DFT results

When wolframite-type InVO4 [P2/c] is calculated with HSE06, the calculated maximum bandgap in the neighbourhood of the Fermi energy is 3.112 eV and the calculated HOMO-LUMO gap is 3.112 eV.

When a (101) slab of MoPt intermetallic [P4/mmm] (9.0 Å thick film) is calculated with LDA, the electron work function is 5.35 eV.

We ran SOGGA on a (10-10) slab of ScAuIn intermetallic [P6$_3$/mmc] (12.4 Å thick film) and found that its D(E) averaged from about 0.2 eV below to about 0.2 eV above E$_F$ is 0.630 states/eV per atom.

When neutral V$_\text{Ge}$ (site 4 of 8) in Sn$_3$Ge$_4$ (tin germanide) [Cm] (supercell size: 42 atoms, chemical potential limit: Sn-rich) is calculated with HSE06 (remark: doubtful: it includes the strain energy of another functional's geometry), the formation energy E$_f$ is 2.34 eV.

We ran optB88-vdW on neutral V$_\text{Sn}$ in Mg$_3$Ag$_3$Sn intermetallic [P6$_3$/m] (28-atom simulation cell) and found that its D(E) averaged from about 0.4 eV below to about 0.4 eV above E$_F$ is 0.334 states/eV per atom.

When a (001) slab of LiUN$_2$ (lithium uranium nitride) [I4$_1$/amd] (13.8 Å thick film) is calculated with mBEEF, the D(E) averaged from about 0.2 eV below to about 0.2 eV above E$_F$ is 0.582 states/eV per atom, the spin polarization ratio near the Fermi energy is 99.97 % and the largest atomic spin magnetic moment is 1.285 μB.

We ran PET-MAD-S 1.6 (machine-learned potential) on RbK2Cl3 [Immm] and found that its bulk modulus B$_0$ is 18 GPa.

When a (100) slab of dipotassium trisulfide (K$_2$S$_3$) [Cmc2$_1$] (3.6 Å thick film) is calculated with LDA, the CBM depth below vacuum is 2.89 eV.

When a (010) slab of Sc$_2$MnRh$_3$ intermetallic [Cmmm] (6.6 Å thick film) is calculated with PBEsol+DMFT, the largest screened d-shell local moment in the paramagnetic phase is 3.702 μB and the maximum short-time (τ = 0) d-shell moment is 3.846 μB.

We ran r²SCAN on neutral V$_\text{Co}$ in Mn$_2$CoAl$_3$ intermetallic [P4/mmm] (24-atom cell, chemical potentials of the pure elements) and found that its formation energy E$_f$ is 1.23 eV.

We ran HSE06 on ZrNi$_3$Ge$_2$ (zirconium nickel germanide) [P6$_3$/mmc] (remark: doubtful: it includes the strain energy of another functional's geometry) and found that its formation energy is -0.56 eV/atom.

When Mg$_\text{Fe}$ in Fr$_2$NaFeCl$_6$ (francium sodium iron chloride) [Fm-3m] (1/4 substitution) is calculated with PBEsol, the energy of substitution is -2.30 eV.

We ran PBEsol on Bi substituting for S (site 5 of 6) in HgZn5S6 [P3m1] (1 in 24) (remark: doubtful: the moment doesn't fit the electron count, so bands are partly filled on this k-mesh) and found that its M$_{tot}$ per cell is 0.556 μB and its largest atomic spin magnetic moment is 0.124 μB.

When neutral Zr$_\text{Al}$ in ScZrTiAl intermetallic [P4/nmm] (32-atom simulation cell) is calculated with PBEsol, the D(E) averaged from about 0.4 eV below to about 0.4 eV above E$_F$ is 1.103 states/eV per atom.

When Al$_2$AsSb [P3m1] is calculated with PET-OMat-S+D3(BJ) (machine-learned potential), the elastic modulus C$_{44}$ is 26.25 GPa, the ν$_H$ is 0.283, the Vickers hardness (empirical model) is 4.716 GPa, the longitudinal acoustic velocity (polycrystalline average) is 5.067 km s⁻¹, the v$_t$ (polycrystal) is 2.787 km s⁻¹ and the elastic Debye temperature θ$_D$ is 312.7 K.

When neutral Cu$_\text{Au}$ (next to 2 Cu and 6 Sn) in Au$_2$CuSn$_3$ intermetallic [P312] (36-atom cell, chemical potentials of the pure elements) is calculated with r²SCAN, the formation energy E$_f$ is 0.28 eV.